Q: What does PBEsol give for Ti2CSi (R-3m) (+1.5% biaxial strain in the (10-10) plane)?
A: The near-Fermi-level density of states (DOS, window half-width ≈ 0.2 eV) is 0.501 states/eV per atom, the average vF is 3.848 10⁵ m/s, the energy difference ΔE with respect to the unstrained lattice is 6.133 meV atom⁻¹ and the mean biaxial stress (tension positive) is 4.899 GPa.

Task: estimate the PBEsol result for tetragonal PbSnO2Se (No. 107) (in the unit cell of PbSnO2S).
Answer: near-Fermi-level density of states (DOS, window half-width ≈ 0.2 eV) 0.372 states/eV per atom

Q: What does PBE give for orthorhombic Sr2Tl2NP (No. 47) (pressurized to 2 GPa)?
A: The near-Fermi-level density of states (DOS, window half-width ≈ 0.2 eV) is 0.460 states/eV per atom.

Q: What does PBEsol give for Ag4PdAuSn2 (Pm) (on the lattice of Ag4PdNiSn2)?
A: The near-Fermi-level density of states (DOS, window half-width ≈ 0.2 eV) is 0.297 states/eV per atom.

Task: estimate the r²SCAN result for rhombohedral SnZrS2 (No. 166) (pressurized to 2 GPa).
Answer: near-Fermi-level density of states (DOS, window half-width ≈ 0.2 eV) 0.522 states/eV per atom and average vF 5.793 10⁵ m/s

Task: estimate the PBEsol result for tetragonal MnNi2 (No. 139) (remark: not the ground state).
Answer: near-Fermi-level density of states (DOS, window half-width ≈ 0.2 eV) 1.511 states/eV per atom and spin polarization near the Fermi level 12.40 %

Task: estimate the PBEsol result for hexagonal tungsten mononitride (No. 187) (in the unit cell of NbN).
Answer: near-Fermi-level density of states (DOS, window half-width ≈ 0.2 eV) 0.516 states/eV per atom, average vF 6.881 10⁵ m/s, VRH shear modulus G 142.8 GPa, isotropic Young's modulus in the Voigt–Reuss–Hill (VRH) scheme 373.0 GPa, single-crystal elastic constant C11 541.4 GPa and single-crystal elastic constant C12 144.7 GPa
Experiment gives unstrained WN (phase not stated) a Young's modulus of 390 GPa (single crystal).

Q: What does LDA give for TaNbS2Te2 (P-6m2)?
A: The near-Fermi-level density of states (DOS, window half-width ≈ 0.2 eV) is 0.859 states/eV per atom.

Task: estimate the PBEsol result for Fe2Pt3CoNi2 (Pmm2).
Answer: near-Fermi-level density of states (DOS, window half-width ≈ 0.2 eV) 0.718 states/eV per atom, spin polarization near the Fermi level -42.30 % and highest spin magnetic moment among all atomic sites 3.006 μB

Task: estimate the rev-vdW-DF2 result for hexagonal TaNbC2 (No. 187) (strained +1.5% in shear between [11-20] and [1-100]).
Answer: near-Fermi-level density of states (DOS, window half-width ≈ 0.2 eV) 0.814 states/eV per atom and average vF 3.406 10⁵ m/s

Q: What does PBE give for monoclinic Co2PtNiSi4 (No. 6)?
A: The near-Fermi-level density of states (DOS, window half-width ≈ 0.2 eV) is 0.308 states/eV per atom.

Task: estimate the LDA result for hexagonal TiMoSe2Te2 (No. 187) (biaxially strained by -0.8% in the (0001) plane).
Answer: near-Fermi-level density of states (DOS, window half-width ≈ 0.2 eV) 0.577 states/eV per atom